According to DFT-r2SCAN, ReSiO4 in Cmcm has a theoretical density of 6.83 g/cm3, an E_compound − E_competing phases of 283 meV per atom and a cohesive energy Ec of 5.98 eV per atom. As measured, LiReO4 (phase not stated) has a density of 4.61 g/cm³. At the DFT-r2SCAN level, LiReO4 in P63mc shows a theoretical density of 2.84 g/cm3, an E_compound − E_competing phases of 20 meV per atom and a cohesive energy Ec of 5.39 eV per atom. At the DFT-r2SCAN level, TiFeCo₂ in #221 shows a theoretical density of 7.43 g/cm3, an E_compound − E_competing phases of 4 meV per atom, a cohesive energy Ec of 5.01 eV per atom and a total DOS at the Fermi energy of 0.30 per eV per atom. According to DFT-PBE, MnS3 in R-3 has a theoretical density of 3.24 g/cm3, an E_compound − E_competing phases of 250 meV per atom and a cohesive energy Ec of 3.45 eV per atom. At the DFT-r2SCAN level, TbCuS₂ in #14 shows a theoretical density of 6.38 g/cm3 and an E_compound − E_competing phases of -19 meV per atom. According to DFT-r2SCAN, Li47N11Te7 in Cm has a theoretical density of 2.74 g/cm3, an E_compound − E_competing phases of 31 meV per atom and a cohesive energy Ec of 2.88 eV per atom. At the r²SCAN+rVV10 level, LiCaCo(OH)₆ in #146 shows a theoretical density of 2.88 g/cm3, an E_compound − E_competing phases of 27 meV per atom and a cohesive energy Ec of 4.23 eV per atom. At the r²SCAN+rVV10 level, Pb3F10 in C2/m shows a theoretical density of 5.57 g/cm3 and a cohesive energy Ec of 3.61 eV per atom. At the r²SCAN+rVV10 level, RaCd₂As₂ in #62 shows a theoretical density of 7.22 g/cm3, an E_compound − E_competing phases of -87 meV per atom and a cohesive energy Ec of 2.83 eV per atom. At the DFT-PBE level, LaBiMn₂O₆ in #31 shows a theoretical density of 7.52 g/cm3, an E_compound − E_competing phases of 65 meV per atom, a cohesive energy Ec of 5.33 eV per atom and a total DOS at the Fermi energy of 0.13 per eV per atom. According to r²SCAN+U+rVV10, MnFe2O2F4 in P42/mnm has a theoretical density of 4.44 g/cm3 and an E_compound − E_competing phases of 43 meV per atom. At the r²SCAN+rVV10 level, GeBrCl in #148 shows a theoretical density of 2.97 g/cm3 and a cohesive energy Ec of 3.00 eV per atom.